When the etch step (*O)3SiF + HBr(g) → (*O)2SiBrF + *OH (HBr breaking the Si-O back bond) on α-cristobalite SiO2(101) at a single-silanol coverage of 4.9 groups/nm² (1.63 nm² slab model) is calculated with r2SCAN+rVV10, the Si-Br distance at the transition state (a bond that the reaction forms) is 2.54 Å, the O-H distance at the transition state (a bond that the reaction forms) is 1.01 Å, the bromine–hydrogen separation in the transition state for the bond that breaks is 2.07 Å and the silicon–oxygen separation in the transition state for the bond that breaks is 1.82 Å.
When the etch step (*Si)2(*SiCl)Si• + HBr(g) → (*Si)2(*SiCl)SiBr + H(g) (the dangling bond taking Br from HBr) on (2×1)-reconstructed Si(100) carrying one Cl on every dimer atom (A = 1.18 nm² per surface cell) is calculated with r2SCAN+rVV10, the Si-Br separation at the saddle point (bond formed in the reaction) is 2.32 Å, the interatomic Br-H distance in the activated complex (bond cleaved by the reaction) is 1.92 Å and the lower limit of the imaginary vibrational frequency at the transition state is 349 1/cm.